Simulation summary

## perovskite CaTiO3 with 2 Bi substituting for Ca and 1 Ca vacancy per 8 formula units, lowest-energy configuration found, zero stress, space group Pm, pseudocubic axes with a ≤ b ≤ c
DFT (LDA) results
remark: not checked against measurements; the perovskite cell's tilts and polarity may come from its cation order
average cation–anion–cation bond angle between linked octahedra: 153.8 deg
largest deviation of α, β or γ from 90°: 1.1 deg